DFT results

When Cs4Y3USe8 (R-3m) is calculated with r2SCAN+rVV10, the computed band gap Eg is 0.1 eV.